orthorhombic Co2Ni4Pt [Imm2], (100) slab, 6.3 Å thick film; WC; E_vac − EF 4.4 eV
tetragonal Al2CuSe4 [I-42m], (101) slab, 14.3 Å thick film; SOGGA; E_vac − EF 5.7 eV
trigonal Ga2Pt2ScSr [P-3m1], (10-10) slab, 11.4 Å thick film; N12; E_vac − EF 3.8 eV
hexagonal FeHf2Mn3 [P6_3/mmc], (10-10) slab, 12.5 Å thick film; r2SCAN+rVV10; E_vac − EF 4.0 eV
rhombohedral AuBi2Pd3Sb6 [R-3], (0001) slab, 7.4 Å thick film; DFT-r2SCAN; E_vac − EF 4.0 eV
orthorhombic Al2IrLa [Cmcm], (001) slab, 14.6 Å thick film; vdW-DF-C09; E_vac − EF 3.6 eV
hexagonal B2GeNb4Sn [P-6m2], (11-20) slab, 6.5 Å thick film; DFT-r2SCAN; E_vac − EF 4.0 eV
monoclinic S4SnTa [P2_1/m], 2D form, N = 2 layers; rVV10; E_vac − EF 5.8 eV
orthorhombic HfOTi2 [Cmmm], (100) slab, 9.2 Å thick film; DFT-PBEsol; E_vac − EF 4.0 eV
BaSrGe2 [Pmc21], (010) surface, 6.3 Å film; DFT-r2SCAN; E_vac − EF 2.2 eV
MoTa3, thin (100)-oriented layer, ~9 Å slab cut parallel to {110} of the cubic parent structure, with W occupying the outermost Mo sites; HISS; E_vac − EF 5.1 eV
Co2SiZn, thin (110)-oriented layer, with a thickness of about 11 Å, orientation given in the ordered crystal's own axes; DFT-r2SCAN; E_vac − EF 4.9 eV